First-principles data

Task: estimate the transition-state theory on optB88-vdW//r2SCAN+rVV10 result for dichlorobis(cyclopentadienyl)hafnium adsorbed on a full inhibitor layer of acetic acid (bound by AcOH → C2H3O2* + ½ H2; 7.6 per nm²) on Ru(0001) (clean surface) (supercell area of 1.57 nm²) (remark: not checked against measurements; with estimated vibrations).
Answer: log10[k$_{des}$,mol (s⁻¹)] at 150 °C 11.8 and log10[k$_{des}$,mol (s⁻¹)] at 250 °C 13.0

Q: What does rev-vdW-DF2//r2SCAN+rVV10 give for the reaction Si3H8(g) → SiH(SiH3)2* + H* (dissociative adsorption) at neighbouring atoms of two dimers in one row (bare Si and bare Si) on otherwise H-passivated Si(001)-2×1 surface (surface supercell of 2.36 nm²) (remark: r2SCAN+rVV10 missed its lab check on barriers; the saddle may be that of another motion)?
A: The E$_{a}$ (relative to the adsorbed state) is 0.05 eV, the transition-state energy relative to the separated reactants is -0.64 eV, the reverse activation energy is 2.13 eV and the overall energy barrier (largest rise from any state to a later one) is 0.05 eV.

Task: estimate the PBEsol ΔSCF on HSE06 geometries result for an O atom (bonded to 2 Si at 1.67 to 1.68 Å with an angle of 142°; 2.9 Å from the defect's centre; 2.0 Å into the Si from the interface) at a regular Si-Si bond with added 2 H (charge 0; 1.3 Å into the Si from the interface) in a stack of (001)Si/SiO$_{2}$ structure (model no. 2) (remark: atoms' shifts narrowly missed their lab check; one small model of the interface; atoms move off their sites; the named bond stays whole, and another breaks).
Answer: O 1s chemical shift relative to the same atom in the absence of the defect -0.02 eV, initial-state contribution to the O 1s core-level shift relative to the same atom without the defect -0.11 eV and ΔE$_{B}$^final(O 1s), screening term only, vs. the same atom without the defect 0.09 eV

Q: What does rev-vdW-DF2 give for Hf-substituted Al$_{3}$Ti(110) (Al-terminated, one Al → Hf, site depth 5.4 Å)?
A: The vertical offset of Hf above the highest atoms of the clean substrate is -5.26 Å, the Hf offset from the lattice site is 0.09 Å, the minimum Hf–Al interatomic distance is 2.79 Å, the minimum Hf–Ti interatomic distance is 2.86 Å, the net Bader charge of Hf is 0.35 e and the Δr$_{max}$ (host atoms) is 0.18 Å.

Q: What does dielectric-dependent r2SCAN hybrid on r2SCAN geometries give for the Shockley partial of 30° character in gallium antimonide (GaSb) (space group F$\bar{4}$3m) (Burgers vector 1/6⟨112⟩, line along ⟨110⟩, glide plane (111), core structure: Ga core: glide set, with its core atoms paired along the line; Sb core: glide set, unreconstructed, dipole array with cores 21 Å apart) (remark: the same calculation in HSE06 missed its lab check; the cell has little or no gap, so it may not be converged; an electronic state is unsure; bands overlap or are partly filled)?
A: The highest occupied electronic state of the two cores, referenced to the bulk valence band edge (bulk E$_{g}$ = 0.7 eV) is 0.05 eV and the lowest empty electronic level of the two cores, referenced to the bulk E$_{v}$ (E$_{g}$,bulk = 0.7 eV) is 0.18 eV.

Q: What does CCSD(T)//ωB97X-D3(BJ) give for gaseous OF2 (name: oxygen difluoride) (remark: not checked against measurements)?
A: The vertical IP is 13.18 eV, the adiabatic electron affinity (anion optimises to a greatly stretched structure) is 2.33 eV and the negative-ion vertical detachment energy (ion considerably stretched) is 3.95 eV.

Task: estimate the rev-vdW-DF2 result for the reaction Ni(iPr-dad)2(g) + Al(CH3CH(CH2)CH3)3(g) → NiAl(s) + 8 CH3CCH(g) + 4 HCN(g) + 23/2 H2(g) (iPr-dad: 1,4-diisopropyl-1,4-diazabutadiene) (remark: this method missed its lab check, putting depositions too far uphill).
Answer: ΔE$_{elec}$ of reaction 26.65 eV, reaction free energy at 200 °C with each gas at 1 bar 7.71 eV, reaction free energy at 300 °C with each gas at 1 bar 4.48 eV and reaction free energy at 400 °C with each gas at 1 bar 1.23 eV

Task: estimate the PBEsol (partly with r2SCAN force constants) + T-matrix and Boltzmann transport result for an As dopant on a Ge site in argutite (germania) (direction-averaged, q = +1, n$_{def}$ = 1e20 cm⁻³, carrier-phonon scattering not included) (remark: the same calculation in r2SCAN missed its lab check on dopants that give free carriers; the defect's scattering is probably a little low; the change in the bonds probably reaches beyond the atoms calculated).
Answer: relative lowering of the 300 K lattice thermal conductivity 3.6 % and additional thermal resistivity at 300 K 0.82 m K/kW

Q: What does r2SCAN meta-GGA give for a-InGaZnO (In:Ga:Zn = 2:2:1) with one O atom replaced by Cl (on a host O site, original nearest neighbours Ga (1.82 Å), Ga (1.86 Å) and Zn (1.95 Å)) (remark: a learned potential made the glass; not checked against measurements; one site in one model; includes a lasting rearrangement of the glass)?
A: The transition level (+/-) below E$_{c}$ is -0.71 eV.

Task: estimate the HISS result for oxygen-vacancy–nitrogen complex near the interface of an amorphous Al$_{2}$O$_{3}$ film on amorphous SiO$_{2}$ (0.6 Å into the a-Al$_{2}$O$_{3}$ from interface 1) (remark: one site in one model; a lower structure may be missing; an unsure charge correction; not checked against measurements).
Answer: E$_{bind}$ of N (isolated-atom reference, positive = stable against loss of the atom), same charge +2 with and without the atom 2.27 eV and energy gain on capture of a free N atom (positive if bound), Fermi level at the a-Al$_{2}$O$_{3}$ valence band maximum 2.27 eV

Task: estimate the r2SCAN+rVV10//rev-vdW-DF2 result for the reaction NiCp(NO)(g) + 2 SiH4(g) → NiSi2(s) + 2 C2H2(g) + CO(g) + 3 H2(g) + NH3(g) (remark: this method missed its lab check, putting depositions too far uphill).
Answer: ΔE$_{elec}$ of reaction 1.07 eV, reaction free energy at 200 °C with each gas at 1 bar -1.74 eV, reaction free energy at 300 °C with each gas at 1 bar -2.30 eV and reaction free energy at 400 °C with each gas at 1 bar -2.86 eV

Q: What does transition-state theory on ωB97M-V//r2SCAN+rVV10 give for pinacolborane adsorbed on methylated amorphous SiO2 (a model of SiOCH), with 2.8 Si-CH3 and 1.4 OH per nm² (1.45 nm² cell) (remark: not checked against measurements; one patch of a glass that a learned potential made; the slab may have a lower form)?
A: The Arrhenius desorption activation energy of the intact molecule at 250 °C is 0.72 eV, the log10[k$_{des}$,mol (s⁻¹)] at 150 °C is 8.8, the log10[k$_{des}$,mol (s⁻¹)] at 250 °C is 10.4, the log10[k$_{des}$,mol (s⁻¹)] at 350 °C is 11.5 and the log10[k$_{des}$,mol (s⁻¹)] at 450 °C is 12.3.

Task: estimate the r2SCAN + T-matrix and Boltzmann transport result for As on Zn's site in ZnInGaO4 (space group R3m) (ordered model, charge +3, no free-carrier scattering, 1e20 defects/cm³, averaged over directions) (remark: this method missed its lab check on dopants that give free carriers; the defect's scattering is probably a little low; the real, disordered material conducts heat much less well).
Answer: lattice thermal conductivity κ$_{L}$ at 300 K including only the force-constant perturbation of the defect 16.8 W/(m·K)

Task: estimate the DFT (PBEsol) result for tetragonal (P42/nmc) HfO2 with uncompensated vacancies on 1.56% of the O sites (clamped to the polar phase's (001) plane at 0% biaxial strain, in its own lowest orientation, Hf32O63 cell) (remark: not checked against measurements).
Answer: mean high-frequency relative permittivity 5.33

Task: estimate the RPBE//rev-vdW-DF2 result for the CuAl (310) surface (space group C2/m) (outer planes as cut: Al/Cu/Al/Cu at depths of 0.0/0.3/0.7/0.9 Å, axes: 12.1 × 4.1 × 6.9 Å) (remark: not checked against measurements).
Answer: workfunction 4.41 eV

Task: estimate the ωB97M-V//ωB97X-D3(BJ) result for the gas-phase dissociation AsMe2(NCO)⁺ → AsMe(NCO) + CH3⁺ (remark: not checked against measurements).
Answer: dissociation energy (T = 0 K) 3.84 eV

Task: estimate the r2SCAN+rVV10 result for a freestanding HfO$_{2}$ membrane with (100) faces and 8 cation layers, derived from the tetragonal P42/nmc polymorph (top and bottom surfaces each with 1 HCl added per 37 Å², Miller indices of the 3.6 × 3.6 × 5.2 Å cell) (remark: not checked against measurements; sensitive to the arrangement of H; the k-mesh can miss a band edge).
Answer: average ionization potential of the two surfaces 8.02 eV, E$_{ea}$ averaged over the two sides 3.17 eV and theoretical E$_{g}$ (counting any surface states) 4.85 eV

Task: estimate the DFT (PBEsol) result for the band of the umbrella of SiH3 bonded to C (mixed with the bend of SiH bonded to three C; one mode per cell) at the reacting site after the step SiH4(g) → SiH3* + H* (at two bonded surface atoms (bare Si and bare C)) on 4H-SiC(11$\bar{2}$0) surface with all other sites capped by H (simulation cell of 1.1 nm²) (remark: not checked against measurements; the product may have lower forms).
Answer: absolute IR intensity A per cell (E-field perpendicular to the surface) 22 km/mol

Task: estimate the PBEsol on HSE06 geometries result for the model's only Si atom bonded to two O and two Si in the Si0.5Ge0.5 in a stack of relaxed Si$_{0.5}$Ge$_{0.5}$(001) capped with SiO$_{2}$ (remark: atoms' shifts narrowly missed their lab check; one small model of the interface; the alloy is an ordered stand-in; the frozen core made Si's shifts 12% too large in test molecules).
Answer: initial-state Si 2p binding-energy shift (relative to the mean line inside the Si0.5Ge0.5) 0.52 eV

Q: What does binary-encounter-Bethe (BEB) theory on Hartree-Fock orbitals with an ωB97M-V threshold give for gaseous Ga(iPr)3 (name: triisopropylgallium) (remark: not checked against measurements)?
A: The peak total electron-impact ionisation cross-section is 28.0 Å² and the electron impact energy at maximum σ$_{ion}$ is 74 eV.

Q: What does r2SCAN+rVV10 give for the etch reaction NiCl2(s) + PMe3(g) → NiCl2(PMe3)(g) of crystalline NiCl$_{2}$ (space group R-3m) (remark: a structure isn't fully relaxed; another spin state is close in energy)?
A: The net reaction energy per atom removed is 0.89 eV.

Task: estimate the HSE06 (relaxed in HSE06) result for H interstitial in amorphous In-Ga-Zn-O (In:Ga:Zn = 4:1:1) (174-atom model no. 7, E$_{F}$ = E$_{CBM}$, chemical potential from ½H$_{2}$) (remark: a learned potential made the glass; not checked against measurements).
Answer: defect formation energy at the lowest-energy site (q = -1, only the hydride counted for q = -1) 0.55 eV

Task: estimate the DD-PBE0 on HSE06 geometries result for a Fe dopant on a Ti site in rutile titanium dioxide (space group P4$_{2}$/mnm) (charge +1, spin 3/2, about C2v symmetry, nucleus: O with 3 Ti at 1.92 to 2.03 Å, 3.54 Å from the atom with the most spin, mean of 2 alike) (remark: this charge is never the stable one; the ground state is unsure).
Answer: isotropic hyperfine parameter a for ¹⁷O -0.19 MHz, ¹⁷O anisotropic hfi parameter (A∥ − a)/2 -0.46 MHz and integrated spin magnetization in the atom's Voronoi volume 0.005 electrons

Task: estimate the PBE0-D3(BJ)/SMD//B3LYP-D4 with no outer waters and a literature proton hydration energy result for the solution-phase ionization [SbF$_{2}$(OH)$_{2}$]⁻ + H$_{2}$O ⇄ [SbF$_{2}$(OH)$_{3}$]²⁻ + H⁺ (solvent: water) (remark: the same calculation in ωB97M-V/SMD missed its lab check; the method's mean absolute error on like measurements is 4.1 log units).
Answer: acid dissociation constant (pKa) at 25 °C 24.7

Q: What does ωB97M-V without VV10//ωB97X-D3(BJ) give for gaseous MgBr(OH) (name: bromo(hydroxo)magnesium) (remark: not checked against measurements)?
A: The static electronic polarizability (α$_{xx}$ + α$_{yy}$ + α$_{zz}$)/3 is 7.06 Å^3.

Task: estimate the ωB97M-V//ωB97X-D3(BJ) result for the gas-phase dissociation MgCpBr⁺ → MgBr⁺ + Cp (remark: not checked against measurements).
Answer: dissociation energy (T = 0 K) 2.38 eV

Task: estimate the harmonic transition-state theory on r2SCAN+rVV10//rev-vdW-DF2 result for Ta(CH$_{3}$)(NH$_{2}$)Cl$_{2}$* + H* → Ta(NH$_{2}$)Cl$_{2}$* + CH$_{4}$* on the N-terminated ε-TaN(10$\bar{1}$1) surface (remark: the same calculation in rev-vdW-DF2 missed its lab check on barriers; a lower path, on which other bonds change too, may exist; a much lower path may exist).
Answer: log10 k$_{fwd}$ (s⁻¹ per site, unit coverages) at 200 °C -6.3, log10 k$_{fwd}$ (s⁻¹ per site, unit coverages) at 300 °C -2.7, log10 k$_{fwd}$ (s⁻¹ per site, unit coverages) at 400 °C -0.3 and log10 of the reverse reaction rate per site in s⁻¹ at unit coverages and 300 °C 0.7

Q: What does r2SCAN-D4//ωB97X-D3(BJ) give for the gas-phase dissociative electron attachment e⁻ + MoO2Cl2(py) → MoO2Cl(py) + Cl⁻ (py: pyridine) (remark: not checked against measurements)?
A: The thermochemical threshold E$_{th}$(0 K) is -0.12 eV.

Task: estimate the RPBE-D3(0) on r2SCAN+rVV10 geometries result for a single H$_{2}$S molecule on a free-standing h-BN monolayer with a pore formed by removing one six-membered ring and passivating each of the 6 edge atoms with one H (remark: r2SCAN+rVV10 missed its lab check on the few such cases measured; partly strain, at r2SCAN+rVV10's lattice constant).
Answer: potential energy at the permeation saddle point relative to infinite gas–sheet separation 1.76 eV and permeation barrier from the physisorbed state 1.99 eV

Task: estimate the ωB97M-V//ωB97X-D3(BJ) result for the SiCl$_{3}$SiClSiCl$_{3}$⁻ + Cl dissociation channel of electron attachment to an isolated Si$_{3}$Cl$_{8}$ molecule (parent molecule: octachlorotrisilane) (remark: not checked against measurements).
Answer: thermochemical threshold E$_{th}$(0 K) 0.95 eV

Q: What does PBEsol on r2SCAN+rVV10 geometries give for In in place of Ga at the 180° domain wall on (21-30) in wurtzite GaN (an IDB* with a kink every 2½ cells, whose step moves those kinks, charge 0, one defect per 87 Å² of wall) (remark: not checked against measurements)?
A: The domain-wall step barrier through the defect, easier direction is 1.037 eV, the E$_{a}$ for the wall step through the defect, harder direction is 1.043 eV, the highest overall energy barrier for domain-wall motion past the defect in the easier direction is 1.235 eV, the ΔE$_{barrier}$ for the DW to pass the defect, overall, harder direction is 1.243 eV and the barrier to domain-wall motion in the defect-free reference, same wall area is 1.095 eV.

Task: estimate the ωB97M-V//ωB97X-D3(BJ) result for the breakup of the free negative ion BHI⁻ into BI⁻ and H fragments (remark: not checked against measurements).
Answer: dissociation energy (T = 0 K) 3.53 eV